r2SCAN ΔSCF on r2SCAN+rVV10 geometries predicts that a C atom (in a molecule with no bond to the surface; bonded to 3 H and O; one of 3 alike) of intact adsorbed SiPh(OMe)3 on SiO<sub>2</sub> (amorphous, 4.1 surface OH per nm²) (adsorption density 0.69 nm⁻²) (remark: not checked against measurements; one small patch, and a learned potential made the glass; the surface is metastable, as it has a lower form) has a core-level C 1s binding-energy shift (relative to C bonded to 3 H and O in gaseous SiPh(OMe)3) of 0.07 eV, an initial-state part of the C 1s shift (relative to C bonded to 3 H and O in gaseous SiPh(OMe)3) of 0.70 eV and a final-state (screening) part of the C 1s shift (relative to C bonded to 3 H and O in gaseous SiPh(OMe)3) of -0.63 eV.